With PBEsol on r2SCAN geometries, we obtain for Be migration by the interstitial mechanism in Ti (space group P63/mmc) (remark: the same calculation in r2SCAN missed its lab check) a highest saddle-point energy relative to the substitutional solute of 1.85 eV.
With optB86b-vdW on r2SCAN geometries, we obtain for interstitial Ir diffusion in Nb (space group Im-3m, #229) (remark: the same calculation in r2SCAN missed its lab check) a highest saddle-point energy relative to the substitutional solute of 4.01 eV.
Calculations on interstitial Ir diffusion in Ta (space group P42/mnm, #136) with PBEsol on r2SCAN geometries (remark: the same calculation in r2SCAN missed its lab check) yield a highest saddle-point energy relative to the substitutional solute of 4.52 eV.
Calculations on interstitial Si diffusion in W (space group Pm-3n, #223) with PBEsol on r2SCAN geometries (remark: the same calculation in r2SCAN missed its lab check) yield a highest saddle-point energy relative to the substitutional solute of 5.32 eV.